DFT results

the first intermediate in the aqueous cleavage of the W-O bond of WO2(OH)-OWO2OH (a cluster model of WO3) by HF2⁻ with NH4⁺, 3 further explicit waters, etchant at 1 mol/L, its parts already together, a path on which the metal first binds the new group; at this point: with the bond whole and a new group other than water on the metal by B3LYP-D4/C-PCM → ∠(new bond, bond to LG) 151 deg
intermediate state in Ga-O bond cleavage by HCl(aq) in Ga2O3 modeled as the cluster Ga(OH)F(H2O)-OGa(OH)2(H2O), 3 further explicit waters, etchant at 1 mol/L, its parts already together, a path on which the metal first binds the new group; at this point: with the bond whole and a new group other than water on the metal by B3LYP-D4/C-PCM → ∠(new bond, bond to LG) 89 deg